Computed values

With r2SCAN+U, we obtain for MnO2 (Pbcn) a ⟨μ_spin(Mn)⟩ including induced moments of 3 μ_B. With r²SCAN, we obtain for orthorhombic Cu2MnS3 (#43) a ρλ product along the least favorable axis of 18.2 ×10⁻¹⁶ Ω m² and a transport spin polarization of 100 %. With r2SCAN+rVV10, we obtain for monoclinic La3Te2S2 (#12) an occupation n_5d per La atom of 1.9, an occupation n_4f per La atom of 0.2, a centroid of the occupied La 4f PDOS (E_F = 0) of -3.02 eV, an occupation n_5s per Te atom of 1.6, a centroid of the occupied Te 5s PDOS (E_F = 0) of -11.84 eV and an occupation n_5p per Te atom of 4.5. With r2SCAN+rVV10, we obtain for orthorhombic Rb5PSe4F2 (#38) a m_e* of 0.93 m_0. Calculations on triclinic Mg13Ag2 (#2) with r²SCAN yield an occupation n_4d per Ag atom of 9.9 and a centroid of the occupied Ag 4d PDOS (E_F = 0) of -5.49 eV. Calculations on tetragonal LaPt2InSi (#129) with r²SCAN yield a computed E_g^SOC of 0.00 eV. Calculations on hexagonal Sc3Ru2RhGa3 (#189) with r²SCAN yield an elastic stiffness C11 of 184 GPa, an elastic stiffness C12 of 149 GPa, an elastic stiffness C13 of 109 GPa, an elastic stiffness C33 of 144 GPa and an elastic stiffness C44 of 57.0 GPa. With r²SCAN, we obtain for hexagonal Zr3RuAl3Si2 (#189) a Si-site V_zz of -2.28 ×10²¹ V/m² and an electric field gradient asymmetry η at the silicon nucleus of 0.00. With r²SCAN, we obtain for tetragonal FeRh9Pt2 (#123) a Fe–Rh nearest-neighbor distance of 2.66 angstrom, a minimum Rh–Rh interatomic distance of 2.66 angstrom and a Rh–Pt nearest-neighbor distance of 2.69 angstrom. With r²SCAN, we obtain for monoclinic ZnSc6S5 (#12) an avg. Bader charge (Zn) of -1.79 e, an avg. Bader charge (Sc) of 1.61 e and an avg. Bader charge (S) of -1.58 e. Calculations on trigonal Rb3LiCr2Br9 (#164) with r2SCAN+U+rVV10 shifted to the HSE06 gap yield a long-wavelength limit of the optical refractive index n_∞ of 2.91, an ε_inf of 8.49, a real refractive index (589 nm) of 1.99, a Δn(λ → ∞) of 1.562, a birefringence Δn at 589 nm of 1.177 and a threshold energy for direct absorption of 1 per micrometer of 0.47 eV. With r2SCAN+rVV10 shifted to the HSE06 gap, we obtain for HgCd2Se2S (Cmc21) an a-axis refractive index at 589 nm of 2.71, an index of refraction for b-polarized light (589 nm) of 2.69 and a c-axis refractive index at 589 nm of 2.72.